Calculated properties

Crystal, Symmetry, System, Method, Remark, Result
ordered In0.5Ga1.5O3, R3, +1% biaxial strain in the (0001) plane, LDA, -, "hole mass (harmonic mean over directions) 1.583 m_e; energy relative to the unstrained cell 2.586 meV/atom; mean in-plane stress, positive in tension 4.338 GPa"
Mg3Zn2CdS3Se3, P31m, +1.2% uniaxial strain along [0001], PBEsol+U, -, hole mass (harmonic mean over directions) 0.362 m_e
SnGe7SSe7, Pm, -, rVV10, -, hole mass (harmonic mean over directions) 0.437 m_e
ordered AlP0.5As0.25Sb0.25, Pmm2, at 6 GPa, LDA, doubtful: the gap is so narrow that the bands may be inverted, hole mass (harmonic mean over directions) 0.355 m_e
ordered GaTe0.25Se0.25S0.5, -, "two-dimensional structure, +2% biaxial strain in its plane", PBEsol, -, "hole mass (harmonic mean over directions) 0.212 m_e; energy relative to the unstrained cell 6.216 meV/atom; mean in-plane stress, positive in tension 1.682 N/m"
GaScO3, R3m, on the lattice of GaAlO3, RPBE, -, hole mass (harmonic mean over directions) 1.176 m_e
PtPdSe2S2, P21/c, +0.8% biaxial strain in the (001) plane, PBE, doubtful: it relaxed to a cell whose proportions differ from the given one's by over 8%, "hole mass (harmonic mean over directions) 1.216 m_e; energy relative to the unstrained cell 0.853 meV/atom; mean in-plane stress, positive in tension 0.711 GPa"
YAlN2, R3m, -, LAK, -, hole mass (harmonic mean over directions) 2.586 m_e
SnGeO2, P4/nmm, +0.8% biaxial strain in the (001) plane, rev-vdW-DF2, doubtful, hole mass (harmonic mean over directions) 1.026 m_e
LaTaO4, Cmc21, +1.5% biaxial strain in the (001) plane, PBE, doubtful, hole mass (harmonic mean over directions) 2.323 m_e
NaLiSe, P4/nmm, -, PBEsol, -, hole mass (harmonic mean over directions) 0.739 m_e; shear modulus (Hill average) 18.87 GPa; Young's modulus (Hill average) 46.75 GPa; elastic constant C11 53.50 GPa; elastic constant C12 18.52 GPa
ordered Ga0.5Al0.5P0.5Sb0.5, P3m1, -, PBE+D3, doubtful: the gap is so narrow that the bands may be inverted, hole mass (harmonic mean over directions) 0.157 m_e
ordered Sn0.2Ge0.8Se0.2Te0.8, R3m, +2.4% biaxial strain in the (0001) plane, rVV10, doubtful, hole mass (harmonic mean over directions) 0.203 m_e
NaNbO2S, P4/mmm, at 5 GPa, optB88-vdW, doubtful, hole mass (harmonic mean over directions) 0.413 m_e
YScAlN3, Cm, +3% uniaxial strain along [010], r²SCAN, -, "hole mass (harmonic mean over directions) 0.430 m_e; energy relative to the unstrained cell 8.516 meV/atom; uniaxial stress, positive in tension 7.846 GPa"
BAlN2, P-4m2, "-1.5% biaxial strain in the (001) plane, other dimensions held", PBEsol, doubtful, hole mass (harmonic mean over directions) 0.723 m_e
ordered ZnIn0.5Al1.5O4, Cm, "+2% uniaxial strain along [100], other dimensions held", PBEsol+D3(BJ), doubtful, hole mass (harmonic mean over directions) 2.142 m_e
Hg6Si2O7, C2/m, "+1.6% uniaxial strain along [100], other dimensions held", PBE+D3(BJ), -, "hole mass (harmonic mean over directions) 0.771 m_e; uniaxial stress, positive in tension 4.396 GPa"
Ge2CO6, C2, +4.5% shear strain between [010] and [100], WC, -, hole mass (harmonic mean over directions) 3.663 m_e
Sn4Ge2SeTe5, P3m1, "+3% biaxial strain in the (0001) plane, other dimensions held", PBEsol, -, "hole mass (harmonic mean over directions) 0.123 m_e; energy relative to the unstrained cell 16.20 meV/atom; mean in-plane stress, positive in tension 2.839 GPa"
NaLi2Bi3S6, C2/m, +3% biaxial strain in the (010) plane, PBEsol, doubtful, hole mass (harmonic mean over directions) 0.590 m_e
ordered CuGa0.5Al0.5O2, P-3m1, -, revTPSS, doubtful, hole mass (harmonic mean over directions) 4.013 m_e
W2MoO9, Cmmm, -0.75% uniaxial strain along [001], PBEsol, doubtful: the gap is so narrow that the bands may be inverted, hole mass (harmonic mean over directions) 1.839 m_e
InGaAlN3, P3m1, -2.25% biaxial strain in the (0001) plane, LDA, -, hole mass (harmonic mean over directions) 0.399 m_e
alpha-V2O5, Pmmn, +1% biaxial strain in the (100) plane, PBE, -, "hole mass (harmonic mean over directions) 4.149 m_e; energy relative to the unstrained cell 0.717 meV/atom; mean in-plane stress, positive in tension 0.798 GPa"
RbNaPb2Cl6, P4/mmm, at 1.5 GPa, PBE+D3, -, hole mass (harmonic mean over directions) 0.202 m_e
ordered AlTa0.5Nb0.5O4, Cm, -, PBEsol, -, hole mass (harmonic mean over directions) 2.704 m_e
NaLiC2, C2/c, -, PBE, doubtful, hole mass (harmonic mean over directions) 2.449 m_e
ordered Sn0.2Si0.8, Cm, -, PBE, doubtful: the gap is so narrow that the bands may be inverted, hole mass (harmonic mean over directions) 0.182 m_e
Cs4ZnPAs, R3m, -, revPBE+D3(BJ), -, hole mass (harmonic mean over directions) 1.285 m_e
Sr3CdF8, Pm-3m, -, PBEsol, -, hole mass (harmonic mean over directions) 3.621 m_e
YScB4N6, Cm, -, PBEsol, doubtful, hole mass (harmonic mean over directions) 0.874 m_e